DFT results

We ran PBEsol on the jump of one solute Si atom into a neighboring Ru vacancy in Ru (P63/mmc) (2.7 Å jump with fractional vector 1, 1, 0) (remark: not checked against measurements) and found that its migration energy E_m is 0.59 eV.

We ran r2SCAN on a silicon dangling bond back-bonded to three nitrogen atoms near the interface of Si3N4 on polar GaN faces (1.0 Å into the amorphous Si3N4 from interface 2, the N face, (000-1), of GaN against Si3N4, total charge 0, reaction: Si• + HF → Si-F + H) (remark: one path at one site in one model; the released atom ends up bonded, not free; not checked against measurements) and found that its E_a (forward) is 0.27 eV.

When glide by [100] on the (011) slip plane of MoSi2 (I4/mmm) (slip between atomic layers 0.95 Å apart, 3% compression along the plane normal, energies as enthalpies at fixed normal stress) is calculated with r2SCAN, the length of the slip vector, b is 3.202 Å.

We ran HSE06 on r2SCAN geometries on an O atom (bonded to 1 In and 2 Zn at 1.87 to 2.03 Å) in amorphous InGaZnO4 (cooled at 270 K/ps) (defect-free, quenched sample 3) (remark: such values missed their lab check; a learned potential made the glass; the sign means little, as η is near 1) and found that its NQCC C_Q for ¹⁷O is 4.47 MHz.

When a perovskite cell of 8 BaTiO3 units with 3 of its titanium atoms replaced by hafnium (one fully relaxed SQS supercell, Cm symmetry, a_pc ≤ b_pc ≤ c_pc) is calculated with r2SCAN+rVV10 (remark: this method missed its lab check; the cell is polar, so this may be a frozen ferroelectric's response), the a-axis soft-mode frequency is 169 cm-1, the soft-mode frequency along the b axis is 162 cm-1, the soft-mode frequency ω_s in the c direction is 162 cm-1, the relative contribution of the soft mode to the lattice dielectric constant along a is 0.45, the relative contribution of the soft mode to the lattice dielectric constant along b is 0.18 and the Δε_soft/ε_ion along c is 0.18.

We ran optB88-vdW//rev-vdW-DF2 on the reaction CO* → C* + O* on Ni/Si-terminated NiSi(010) (axes b < a < c) (remark: not checked against measurements) and found that its surface reaction energy ΔE, each adsorbate in its own cell is -1.00 eV.

When the (O_i + H_i) complex in alpha-quartz SiO2 (charge state 0, total spin 1/2, approximate point group C1) is calculated with PBEsol on HSE06 geometries, the total hydrogen spin population is 0.01 electrons, the total oxygen spin population is 0.99 electrons and the total silicon spin population is -0.01 electrons.

When an H atom (neighbours Ga at 1.57 Å (which has 3 O), Ga at 2.18 Å (4 O); nearest O at 2.40 and 2.69 Å) at interstitial H (charge -1; as H on metal; nearest metals Ga at 1.6 Å, Ga at 2.2 Å, Ga at 3.0 Å, Zn at 3.1 Å and Zn at 3.3 Å) in a-GaZnO (Ga:Zn = 1:1) is calculated with HSE06 on r2SCAN geometries (remark: such values missed their lab check, which had only other elements; a learned potential made the glass; usually not the lowest form at this charge), the electric quadrupole coupling constant C_Q of the ²H nucleus is 0.080 MHz and the asymmetry parameter of the nuclear quadrupole interaction is 0.09.

When the gas-phase ion-pair formation e⁻ + MgCp(NCO) → MgCp⁺ + NCO⁻ + e⁻ is calculated with r2SCAN-D4//ωB97X-D3(BJ) (remark: not checked against measurements), the thermochemical threshold E_th(0 K) is 7.97 eV.

We ran DD-PBE0 on HSE06 geometries on a vacancy of Si next to interstitial H in Si2N2O (Cmc21) (charge -2, spin 1/2, about C1 symmetry, nucleus: Si with 1 O at 1.63 Å and 3 N at 1.70 to 1.75 Å, 1.7 Å from the atom with the most spin) (remark: the isotropic part lacks core polarization) and found that its isotropic HFCC of ²⁹Si is 25.0 MHz and its ²⁹Si anisotropic hyperfine parameter b (with A∥ = a + 2b) is -2.58 MHz.

We ran rev-vdW-DF2 on TiI4 on clean W(110) (molecular adsorption, coverage 0.88 nm⁻²) (remark: partly dissociated, with a bond stretched by over 18%; at best metastable, as a reacted form is lower in r2SCAN+rVV10) and found that its minimum Ti-W distance between adsorbate Ti and surface W is 2.57 Å.

When the gas-phase dissociation Mo(NtBu)(NH2)2 → Mo(NH2)2 + NtBu is calculated with ωB97M-V//ωB97X-D3(BJ) (remark: not checked against measurements; a ground state's spin is unsure), the dissociation energy at 0 K is 4.45 eV.